Formula; Space group; System; Theory; Remark; Result
free-standing monolayer 1T-PtSe2 with one Pt vacancy and one adsorbed Ta atom; -; -; HSE06+rVV10 on r²SCAN+rVV10 geometries; "the same calculation in r2SCAN+rVV10 missed its lab check; may not be converged; the atom pulls one of the sheet's from its place"; energy at the top of the pass-through barrier, relative to the atom far from the sheet -8.64 eV
gaseous AlCl3(OH2); -; name: aquatrichloroaluminium; ωB97X-D3(BJ); -; "ZPE correction 0.831 eV; min. harmonic vib. freq. 106 1/cm; highest ν_harm 3865 1/cm"
InGaZnO4 (amorphous, quench rate = 270 K/ps); -; In atom (bonded to 5 O at 2.08 to 2.21 Å), pristine structure from quench run 1; HSE06 on r²SCAN geometries; "such values missed their lab check, which had only other elements; a learned potential made the glass"; ¹¹⁵In NMR quadrupolar coupling parameter C_Q 196 MHz
gas-phase reaction Ir(Me-amd)(cod) + H2 → IrH(cod) + HMe-amd; -; Me-amd: N,N'-dimethylacetamidinato, cod: 1,5-cyclooctadiene; ωB97M(2)//PBE0-D3(BJ); not checked against measurements; enthalpy change of the reaction at 298 K 181.5 kJ/mol
clean NiSi(010) slab (Miller indices referred to the Pnma cell with b shortest); -; "surface Ni atom (bonded to H and 4 Si, and to Si of the adsorbate; 0.3 Å above the adsorbate-free surface's top heavy atom) beside intact adsorbed SiH(NMe2)3, at a coverage of 0.89/nm²"; r²SCAN ΔSCF on r²SCAN+rVV10 geometries; "its lab check passed, but had no case like this; the thin slab distorts; the surface is metastable, as it has a lower form; at best metastable, as a reacted form is lower"; "XPS chemical shift of Ni 2p3/2 from the substrate component 0.07 eV; initial-state part of BE(Ni 2p3/2) − BE(substrate Ni 2p3/2) -0.05 eV; final-state term of ΔE_B(Ni 2p3/2) relative to the substrate peak 0.12 eV"
reaction Ru(cyclo[CCHCHCHCHCH])(chd)* → Ru(chd)* + cyclo[CCHCHCHCHCH]* on Ru/Si-terminated CsCl-type RuSi(110); -; chd: 1,3-cyclohexadiene; rev-vdW-DF2; -; "Ru-C bond length in the transition state (breaking bond) 2.48 Å; magnitude of the TS imaginary frequency with the slab atoms held fixed 76 1/cm; q_Bader(ads) at the TS -0.38 e; zero-point energy correction to the forward activation energy -0.03 eV"
amorphous SiO2 with 4.1 OH per nm²; -; "reaction [C2H5O]* + MoCl5 → Cl* + [C2H5O]MoCl4 at a full inhibitor layer of ethanol (bound by EtOH + OH* → C2H5O* + H2O; 3.4 per nm²), 1.45 nm² cell, gas at 10 Pa"; transition-state theory on HSE06-D3(BJ)//r²SCAN+rVV10; "not checked against measurements; one patch of a glass that a learned potential made; the slab has a lower form; with estimated vibrations"; "Arrhenius activation energy referenced to the adsorbed state at 400 °C 1.15 eV; log10(k/s⁻¹) from the adsorbed state at 400 °C 2.5; log10 of the rate constant of the reverse reaction in s⁻¹ at 400 °C 3.3; log10 of the fraction of impinging molecules that react at 400 °C -9.0"
perovskite CaTiO3 with 1 Ti replaced by Si in a supercell of 8 formula units; -; space group P-1, zero stress; r²SCAN+rVV10; not checked against measurements; maximum oxygen offset with respect to its site in the ideal structure 0.47 Å
Ru(dmbd)(CO)3 adsorbed on Al-terminated RuAl(100) precovered with 4.3 C2H5 per nm²; -; 1.61 nm² cell, dmbd: 2,3-dimethylbutadiene; r²SCAN+rVV10//rev-vdW-DF2; "the same calculation in rev-vdW-DF2 missed its lab check on clean surfaces; it binds differently on the clean surface"; weakening of adsorption relative to the clean surface (positive if weaker) 0.58 eV
isolated W atom on substrate-free 1H-WSe2 single layer with two side-by-side through-thickness Se divacancies; -; saddle-point geometry for through-sheet diffusion; r²SCAN+rVV10; -; sheet distortion energy (E_dist) 2.85 eV
gaseous B(SH); -; name: (sulfanyl)boron; ωB97M-V//ωB97X-D3(BJ); -; ground state multiplicity M 1
multilayer WS2 with 4 layers in an AbA–CaC–BcB–CbC arrangement; -; bottom-up stacking notation, uppercase anions; rev-vdW-DF2 with spin-orbit coupling; not checked against measurements; "change in average atomic-site electrostatic potential from layer 1 to layer 2 (numbered from the bottom up) 68.5 mV; change in average atomic-site electrostatic potential from layer 2 to layer 3 (numbered from the bottom up) 60.0 mV; change in average atomic-site electrostatic potential from layer 3 to layer 4 (numbered from the bottom up) -8.4 mV"
amorphous InGaZnO_x (In/Ga/Zn molar ratio 10/1/1); -; "O atom (of a hydroxyl; neighbours In at 2.07 Å (which has 6 O), In at 2.26 Å (6 O); H at 0.984 Å; 0.98 Å from the defect) at interstitial H (charge +1; as a hydroxyl; nearest metals Ga at 2.4 Å, In at 2.6 Å, In at 2.9 Å, In at 3.1 Å and In at 3.3 Å)"; r²SCAN with a full core hole; "such values missed their lab check; a learned potential made the glass; includes a lasting rearrangement of the glass"; "chemical shift of the O K absorption edge onset vs. the same atom with the defect absent 2.21 eV; shift in the center of gravity of the O K-edge absorption relative to the same atom without the defect 1.06 eV"
zinc blende CSi; -; Ca atom occupying a Si lattice site, -1 charge state with 1 unpaired e⁻, excluding scattering by free carriers; r²SCAN + T-matrix and Boltzmann transport; "this method missed its lab check on dopants that give free carriers; the defect's scattering is probably a little low; leaves out scattering by the defect's spin or reorientation; may not be converged in the phonon mesh"; "κ_ph (T = 300 K, n_def = 1 × 10¹⁷ cm⁻³) 502 W/mK; lattice thermal conductivity at room temperature for a defect concentration of 1 × 10¹⁸ cm⁻³ 480 W/mK; κ_ph (T = 300 K, n_def = 1 × 10¹⁹ cm⁻³) 386 W/mK; lattice thermal conductivity at room temperature for a defect concentration of 1 × 10²⁰ cm⁻³ 222 W/mK"
pristine tungsten (110) substrate; -; "surface W atom (bonded to 10 W, and to C of the adsorbate; level with the adsorbate-free surface's top heavy atom; one of 2 alike) beside reacted Mo(CO)6 (split into C5MoO5 (on W) and CO (on W)), at a coverage of 0.88/nm²"; RPBE ΔSCF on r²SCAN+rVV10 geometries; "its lab check passed, but had no case like this; other products may be lower"; "Fermi-referenced W 4f7/2 XPS binding energy calibrated to a single measured peak 31.15 eV; XPS chemical shift of W 4f7/2 from the substrate component -0.24 eV"
Ca and Hf co-doped wurtzite AlN (8.33% and 8.33% of cation sites, respectively); -; fully relaxed Al40Ca4Hf4N48 supercell, one special quasi-random structure; HSE06; -; "κ_⊥ (static, perpendicular to c, fixed strain) 8.64; ε_∥(0) for E ∥ c at fixed strain 10.92"
product complex in the MoO2(SiCl3)F + HF silylation channel of the gas-phase MoO2F2 + SiHCl3 reaction; -; singlet state; ωB97X-D3(BJ); -; "Mo-F bond length (bond that breaks during the reaction) 2.46 Å; Mo-F Mayer bond order (bond broken by the reaction) 0.19; H-Si bond length (bond that breaks during the reaction) 2.78 Å; H-Si Mayer bond order (bond broken by the reaction) 0.00; Mo–Si distance (bond formed in the reaction) 2.55 Å; Mayer bond order of the Mo–Si bond formed in the reaction 0.90"
gaseous BMe(StBu); -; name: (tert-butanethiolato)(methyl)boron; ωB97M-V//ωB97X-D3(BJ); not checked against measurements; adiabatic ionization energy 5.87 eV
interstitial H in a stack of monoclinic HfO2(001) between TaN(001) electrodes; -; 3.3 Å inside the electrode from interface 1, 7.5×10¹³ per cm²; PBEsol; "one site in one model; unstable Bader basins"; net Bader charge of the H atom -0.48 e
the reaction CNH2* → CNH* + H* on Rh(111); -; -; optB88-vdW//rev-vdW-DF2; not checked against measurements; Δ_rE for separately adsorbed species 0.38 eV
interstitial H in amorphous In-Ga-Zn oxide (In:Ga:Zn = 2:1:1); -; Fermi level at the conduction band minimum, against ½H2; DD-PBE0; "a learned potential made the glass; the activation energy is too high, to judge by measurements"; std. dev. over samples of the combined lowest formation energy and long-range migration barrier, charge +1 0.08 eV
Si(111) with a full layer of H, one on each top Si atom; -; etch step (*Si)GeF3 + F2(g) → *SiF + GeF4(g) (F2 breaking the last Ge-Si back bond), cell area 1.15 nm²; ωB97M-V//r²SCAN+rVV10; not checked against measurements; ΔE_rxn (separated reactants → separated products) -6.36 eV
reactant complex of the gas-phase ligand exchange Ir(MeCp)(cod) + AlH3 → IrH(cod) + AlH2(MeCp); -; "singlet; cod: 1,5-cyclooctadiene"; r²SCAN-D4//ωB97X-D3(BJ); not checked against measurements; enthalpy at 298 K with respect to the infinitely separated reactants -66.8 kJ/mol
added Rh atom in a-W50Si20N30; -; geometry-optimized from the largest cavities, site average; PBEsol on r²SCAN geometries; "the same calculation in r2SCAN missed its lab check; a learned potential made the glass; single hops understate the barrier to diffusion"; "minimum single-hop barrier 1.46 eV; saddle-point solution energy of the lowest-barrier hop vs. bulk Rh 1.53 eV"
gas-phase dissociative ionization e⁻ + SrCp2 → SrCp⁺ + Cp + 2 e⁻; -; -; ωB97M-V//ωB97X-D3(BJ); not checked against measurements; thermochemical threshold E_th(0 K) 8.68 eV
Rh(CH3C(CH2)CH3)Cl2* → RhCl2* + CH3C(CH2)CH3* on the Al/Rh-terminated RhAl(110) surface; -; -; RPBE//rev-vdW-DF2; this method puts whole depositions too far uphill; Δ_rE for separately adsorbed species -0.18 eV
the reaction Ru(CH2CHCH2)(CH2CCH2)* → Ru(CH2CHCH2)* + CH2CCH2* on Ru(0001); -; -; RPBE//rev-vdW-DF2; this method puts whole depositions too far uphill; Δ_rE for separately adsorbed species -0.38 eV
beta-N4Si3; P6_3/m; Y atom occupying a Si lattice site, charge -2, spin 1/2, about Cs symmetry, nucleus: N with 2 Si at 1.62 to 1.65 Å and 1 Y at 2.11 Å, 2.11 Å from the atom with the most spin, mean of 2 alike; DD-PBE0 on HSE06 geometries; "this charge is never the stable one; the sign means little, as η is near 1"; ¹⁴N quadrupole coupling constant e²qQ/h -1.57 MHz
O-covered Pt(111) surface at θ = 0.25 ML; -; -; RPBE; the added element's arrangement is assumed; electron work function 5.64 eV
clean c-TaN(100) substrate, distorted, after CF3 adsorption; -; coverage 0.65 per nm², reacted: split into CF2 (on Ta) and F (on Ta), 1 C-F bond opened; r²SCAN+rVV10; "this method missed its lab check; the thin slab distorts; the surface is metastable, as it has a lower form; other products may be lower"; adsorption energy with surface reaction, referenced to the gas-phase molecule (exothermic negative) -4.24 eV
atomic H adsorbed on fluorinated α-Al2O3(0001), with 15.3 bridging F per nm²; -; coverage 0.73 per nm²; r²SCAN+rVV10; not checked against measurements; "electronic adsorption energy ΔE_ads, exothermic negative -0.04 eV; E_ad referenced to 0.5 H2 2.29 eV"
the second transition state in the aqueous cleavage of the Sc-N bond of Sc(OH)2(H2O)-NHSc(OH)2(H2O) (a cluster model of ScN) by H2O2 (keeping its O-O bond); -; "3 further explicit waters, etchant at 1 mol/L, a path on which the metal first binds the new group; at this point: H transfer"; ωB97M-V/SMD//B3LYP-D4; -; "Wiberg bond index (WBI) for the Sc-N bond to the departing group 0.45; IAO-derived charge of the scandium center 1.36 e; IAO-derived partial atomic charge on the N being displaced -1.01 e"